Simulation summary

BiScCl6 [P-31c] by r²SCAN -> modulus of elasticity in shear 4 GPa, Young modulus 10 GPa
Li2Ba2(SO4)3 [P2_13] by HSE -> atomic volume 13.1 Å3/atom
Li3ScTi4Co2Ni3Ge5 [C2] by Boltzmann transport at a constant relaxation time (r2SCAN's bands fitted to HSE06's, with spin-orbit coupling) -> conductivity mass for p-type doping of 10²¹ cm⁻³ at 600 K 1.91 mₑ, CRTA Seebeck coefficient α at a p-type doping level of 10²¹ cm⁻³ and 600 K 189 uV/K, peak σS² along the most favorable axis relative to σS² along the least favorable axis at equal n-type doping (600 K) 4.3, ratio of the maximum p-type power factor along the best axis to the worst-axis power factor at the same carrier concentration and 600 K 1.2, electron complexity factor at 600 K and n = 10²¹ cm⁻³ 1.0, Nv*K* at 600 K for a hole density of 10²¹ cm⁻³ 3.5
Ba2BiO2(AsO4) [Cmc2_1] by HSE -> formation energy from the elements -2.10 eV/atom